DFT results

Task: estimate the HSE06 hybrid DFT result for S on O's site next to Sr on Hf's site in monoclinic HfO2 (P21/c) (charge -1, spin 1/2, on the O site with 3 Hf at a mean 2.08 Å, about C1 symmetry, nucleus: Hf with 6 O at 2.02 to 2.21 Å and 1 S at 2.49 Å, 2.49 Å from the atom with the most spin) (remark: this charge is never the stable one; the isotropic part lacks core polarization).
Answer: ¹⁷⁷Hf isotropic hyperfine parameter a_iso -12.1 MHz and ¹⁷⁷Hf dipolar HFC A_dip (A∥ = A_iso + 2A_dip) -0.67 MHz